Li2Na2P2Sr (#166)
functional: MACE-MPA-0 (machine-learned potential)
energy of formation: -0.7 eV/atom

NiZnAs (P4/nmm)
functional: r²SCAN
energy of formation: -0.2 eV/atom

AgCaCu2Zn2 (#164)
functional: SevenNet-l3i5 (machine-learned potential)
energy of formation: -0.1 eV/atom

C5Nb2Si2Zr (#160)
functional: PET-OMat-S (machine-learned potential)
energy of formation: 0.1 eV/atom

BaGa2Si2 (#164)
functional: HSE06
remark: doubtful: it includes the strain energy of another functional's geometry
energy of formation: -0.2 eV/atom

ordered Si2.5Ge0.5C2 (#119)
functional: HSE06
energy of formation: 0.0 eV/atom

BaGe2Ni2O7 (#139)
functional: PBEsol
remark: not the ground state
energy of formation: -1.5 eV/atom

ordered SrTe0.25Se0.75 (#166)
functional: SevenNet-l3i5 (machine-learned potential)
energy of formation: -2.0 eV/atom